Computed values

When RhPt2Ge4 (C2/m) is calculated with SevenNet-0 (machine-learned potential) (remark: without LO-TO splitting), the highest phonon wavenumber at q = 0 (without LO–TO splitting) is 231 1/cm.
When ScAl2Si2 (P-3m1) is calculated with PET-OMAD-S (machine-learned potential) (remark: without LO-TO splitting), the highest phonon wavenumber at q = 0 (without LO–TO splitting) is 396 1/cm.
We ran PBEsol on RuIr2Cu2Al4 (I-4m2) (remark: without LO-TO splitting) and found that its highest phonon wavenumber at q = 0 (without LO–TO splitting) is 333 1/cm.
When Li4BaAs2 (R-3m) is calculated with PBEsol (remark: without LO-TO splitting), the highest phonon wavenumber at q = 0 (without LO–TO splitting) is 406 1/cm.